| Formula | Space group | Method | Shear modulus [GPa] | E [GPa] |
|---|---|---|---|---|
| CsCdSbTe3 | Cmcm | r²SCAN | 13 | 31 |
| Sc5Si2S3 | C2/m | r²SCAN | 64 | 155 |